With r2SCAN meta-GGA, we obtain for silicon at the coincidence-lattice interface between Cu(111) and the C-terminated (-1-1-1) face of cubic 3C-SiC (most stable site, solute coverage 1 atom per 0.72 nm², 13:9 coincidence cell, 13.9° rotation, SiC strained -1.4% and -1.4%) (remark: an idealized interface, with no sites tried inside the SiC) a shortest Si–C interatomic distance involving the solute of 1.91 Å, a shortest Si–Cu interatomic distance involving the solute of 2.51 Å, a Bader charge of the Si solute of 0.75 e, a Hirshfeld magnetic moment on the Si solute atom of 0.00 μB and a Voronoi polyhedral volume of the Si solute atom of 11.1 Å³.